First-principles data

Compound  Space group  Case  Functional  Remark  Result
diffusion of the pair of substitutional Mg and a vacancy on Al sites in bulk CsCl-type IrAl  -  -  r2SCAN  not checked against measurements  migration barrier 2.88 eV
hydroxylated m-ZrO₂(-111) at a bridging OH coverage of 4.5 nm⁻²  -  adsorbed product of the step O-Zr(C5H5)(NMe2)2* + O3 → O-Zr(C5H5)(NMe2)(NMeCH2-OOOH)* (earlier: ZrCp(NMe2)3 binds at O-H and loses NMe2 as HNMe2), coverage 0.75 per nm²  r2SCAN on r2SCAN+rVV10 geometries  the product may have lower forms  shift of the vacuum level by the adsorbate (relative to the adsorbate-free surface) -0.03 eV
aqueous cleavage of the Si-O bond of Si(OH)3-OAs(OH)2 (a cluster model of arsenic-doped oxide) by H3PO4 with H3O⁺  -  3 further explicit waters, etchant at 1 mol/L, its parts already together, associative path  LC-ωPBE-D3(BJ)/SMD//B3LYP-D4  this method missed its lab check  Gibbs energy of the first transition state relative to the separated reactants (Si-O forms and H transfer, 25 °C) 44.3 kJ/mol; Gibbs energy of the intermediate relative to the separated reactants (adduct, 25 °C) 30.4 kJ/mol; Gibbs energy of the second transition state relative to the separated reactants (Si-O breaks and 2 H transfers, 25 °C) 53.6 kJ/mol; Gibbs energy of the product complex relative to the separated reactants (25 °C) 10.7 kJ/mol
the reaction Si3H8* → SiH3SiH2SiH2* + H* on Ni/Si-terminated NiSi(111) precovered with 0.6 iPr-dad per nm²  -  1.54 nm² cell, iPr-dad: 1,4-diisopropyl-1,4-diazabutadiene  rev-vdW-DF2  this method missed its lab check on clean surfaces' barriers; an adsorbed state may be short-lived; getting through the layer probably has a higher barrier; no saddle, as the path falls straight to the products; the top lies below the separated reactants or products  energy of the proposed path's top above the adsorbed reactant -0.05 eV
monoclinic hafnium oxide  -  silicon-copper pair (Si_Hf–Cuᵢ), charge +1, atom: Cu with 5 O at 1.93 to 2.21 Å, 1 Si at 2.34 Å and 1 Hf at 2.80 Å, part of the defect  r2SCAN ΔSCF  such values missed their lab check, which had only other elements  core-level Cu 2p binding-energy shift (relative to Cu on Hf's site at charge -3) 2.52 eV; initial-state part of the Cu 2p shift (relative to Cu on Hf's site at charge -3) 2.86 eV; final-state (screening) part of the Cu 2p shift (relative to Cu on Hf's site at charge -3) -0.34 eV
CoAl (cobalt aluminide)  Pm-3m  Co randomly substituted for Al, 2.8 per 100 lattice sites, or 6% of the Al sites, begun with parallel moments, atoms at rest, averaged over directions  r2SCAN + Kubo-Greenwood on PBEsol geometries  this functional tends to overestimate metals' moments  residual resistivity of one spin channel alone (spin parallel to the starting moments) 92 μΩ cm; residual resistivity of one spin channel alone (spin antiparallel to the starting moments) 630 μΩ cm
amorphous Al₂O₃ capped with amorphous ZrO₂  -  O atom (bonded to 1 H at 0.97 Å and 3 Zr at 2.17 to 2.66 Å; bonded to the added H; 2.0 Å into the amorphous ZrO2 from the interface) at interstitial H (charge +1; 2.4 Å into the amorphous ZrO2 from the interface) in a stack  HSE06 ΔSCF  atoms' shifts narrowly missed their lab check; one small model of the interface  core-level O 1s binding-energy shift (relative to the same atom without the defect) 2.02 eV
MgO (magnesium oxide)  Fm-3m  boron-fluorine pair (B_Mg–F_O), charge +1, spin 1/2, about Cs symmetry, nucleus: B with 3 O at 1.51 to 1.53 Å and 3 Mg at 2.53 to 2.54 Å, part of the defect and with the most spin  PBEsol on HSE06 geometries  -  isotropic ¹¹B hyperfine coupling a 519 MHz; axial ¹¹B hyperfine coupling b (A∥ = a + 2b) 30.6 MHz; quadrupole coupling eQVzz/h of ¹¹B -0.73 MHz; net spin on the atom (in its Voronoi cell) 0.550 electrons
BaF₂ bulk phase  Fm-3m  etch reaction BaF2(s) + TMEDA(g) → BaF2(TMEDA)(g) (TMEDA = tetramethylethylenediamine)  HSE06-D3(BJ)//r2SCAN+rVV10  only r2SCAN+rVV10 has a lab check's verdict  overall reaction energy per atom removed 2.83 eV
bcc niobium  -  magnesium–vacancy pair (Mg_Nb–V_Nb), in the lowest form on its migration path  RPBE  a rival form or path lies close; the same calculation in PBEsol missed its lab check  relaxation volume -5.2 Å³
rutile TiO2  P42/mnm  Tc on Ti's site, charge +2, spin 1/2, about C2 symmetry, nucleus: Tc with 6 O at 1.74 to 2.12 Å, part of the defect and with the most spin  DD-PBE0 on HSE06 geometries  -  net spin on the atom (in its Voronoi cell) 0.765 electrons
Ru(10-10) with adsorbed MoO₂Cl₂ and no other surface species or termination layer  -  coverage 1.09 per nm², intact  r2SCAN+rVV10  at best metastable, as a reacted form is lower in r2SCAN+rVV10  shortest bond from adsorbate Mo to surface Ru 2.54 Å; shortest bond from adsorbate Cl to surface Ru 2.49 Å; shortest bond from adsorbate O to surface Ru 1.97 Å; largest change in Mo-Cl bond length on adsorption 0.357 Å; largest change in Mo-O bond length on adsorption 0.253 Å
gaseous Cr(CO)4(OH2)  -  name: aquatetracarbonylchromium  B2GP-PLYP-D3(BJ)//ωB97X-D3(BJ)  not checked against measurements; the double hybrid and the other functionals disagree; this method's vertical and adiabatic electronic energies are in an impossible order, so at least one is poor  vertical ionization energy 8.38 eV
TiN(001)/m-HfO₂(010)/TiN(001) stack  -  N atom (bonded to 5 Ti at 2.01 to 2.11 Å; 2.2 Å from the defect's centre; 2.0 Å into the electrode from the electrode's outer plane) at a Ti vacancy (4.2 Å into the electrode from the electrode's outer plane) in a stack  r2SCAN  one small model of the interface; the stack has a lower, rebuilt form  Bader charge of N (ground state) -1.70 e
β2(2×4) reconstruction of otherwise bare InAs(001)  -  reaction H2(g) + Cl* → H* + HCl(g) (exchange with a surface group; the molecule's H atom bonds to the surface group's Cl atom, and the rest of the molecule stays on the surface) at a surface In atom at the trench's edge, a neighbouring As bears H, 2.96 nm² cell  rev-vdW-DF2//r2SCAN+rVV10  not checked against measurements  activation barrier (from the adsorbed state) 1.03 eV; transition-state energy (relative to the separated reactants) 0.97 eV; reverse barrier (from the adsorbed products) 0.03 eV; overall barrier (largest rise from any state to a later one, desorption included) 1.28 eV
germanium-doped cubic BN (space group F-43m), 3.12% N-site substitution, 2.7×10²¹ cm⁻³  -  periodic array of neutral dopants, at the undoped r2SCAN lattice, site symmetry 3m, no spin-orbit coupling  r2SCAN  not checked against measurements; another form is close in energy, and other methods may prefer it  band velocity relative to the undoped band's (corrected for the array's band folding, valence band, at the level that one hole per dopant would reach) 0.84; spectral weight kept by the unfolded band (valence band, at the level that one hole per dopant would reach) 68 %; share of the band on Ge (valence band, at the level that one hole per dopant would reach) 1.7 %; share of the band on the replaced atom before doping (valence band, at the level that one hole per dopant would reach) 2.6 %